HSE06-D3(BJ)//r²SCAN+rVV10 gives the reaction O-H* + HfCpCl3 → O-Hf(C5H5)Cl2* + HCl (HfCpCl3 = trichloro(cyclopentadienyl)hafnium) at a full inhibitor layer of aniline (bound by aniline + OH* → C6H6N* + H2O; 4.2 per nm²), less one molecule per cell, on amorphous HfO2 with 6.7×10¹⁴ OH/cm² (supercell area of 1.19 nm²) (remark: not checked against measurements; from a constrained structure, not a true saddle; one patch of a glass that a learned potential made; the true top may be higher) an apparent barrier (transition state vs. separated reactants) of 0.18 eV, an energy barrier with respect to the adsorbed state of 1.11 eV and a change in transition-state energy on inhibition, inhibited minus uninhibited, most favourable site on each surface of 1.59 eV.